Simulation summary

With PET-OMat-S (machine-learned potential), we obtain for Al₆Co₆Li₆Nb₄TaV [P1] a Hill shear modulus of 64.12 GPa, a VRH Young's modulus of 163.4 GPa, a highest zone-center phonon frequency of the computed cell of 526.8 cm-1, an E_mix (ref. Li₃TaNb₂Co₃Al₃ and Li₃Nb₂VCo₃Al₃, both Cc) of 0.800 meV atom⁻¹, a Poisson's ratio from the Hill-averaged bulk and shear moduli of 0.274 and a longitudinal sound velocity v_l (polycrystalline) of 5.867 km s⁻¹.